Calculated properties

a Σ3(112) GB in pure Co was studied in PET-MAD (a learned potential), where its interfacial energy of the grain boundary equals 1.03 J m⁻² and its excess volume per unit area equals 0.0410 angstrom. a Σ5(310) grain boundary in Cu with O in hole 1 and S in hole 2 was studied in PET-MAD (a learned potential), where its per-defect segregation energy equals -1.10 eV, its interfacial energy of the grain boundary equals -0.806 J m⁻² and its excess volume per unit area equals 1.38 angstrom. In substituting for Si in atomic plane 3 of the interface between amorphous Ti0.50(Si,Ge)0.50 and Si0.5Ge0.5 (site 1, coordinated by 3 Ge and 1 Si, sample 4) was studied in PET-MAD (a learned potential, unrelaxed), where its segregation energy E_seg from the bulk equals -0.216 eV. Within PET-MAD (a learned potential, unrelaxed), As for Si in the film (site 5, with 8 Ti and 1 Ge as neighbours) at a contact of amorphous Ti0.62(Si,Ge)0.38 on Si0.5Ge0.5, sample 1 is found to have a segregation energy E_seg from the bulk of -0.878 eV. Within r²SCAN (our DFT code, on a learned potential's structure), a Σ11(113) grain boundary in Cu with a vacancy at the tight site in a 2-fold supercell is found to have a specific GB resistivity γ of 0.2151 fΩ m². Within PET-MAD (a learned potential, unrelaxed), substitutional Ga on Si site 10 (4 Ti and 4 Si neighbors) in the film of the amorphous Ti0.50Si0.50/Si contact (sample 6) is found to have a segregation energy E_seg from the bulk of -0.254 eV. Within kinetic Monte Carlo on PET-MAD (a learned potential), the O adlayer formed by exposing a monolayer of Pd on Ru(0001) to 30 langmuir of O2 at 400 K is found to have an atomic oxygen coverage Θ of 0.47 ML. the Al(CH3) insertion step at the H3C–SiH2SiH3 bond was studied in CCSD(T) (PySCF, jul-cc-pV(D+d)Z), where its insertion barrier relative to separated reactants equals 152.59 kJ/mol, its energy change of the reaction equals -107.03 kJ/mol and its attacker singlet/triplet gap equals 198.09 kJ/mol.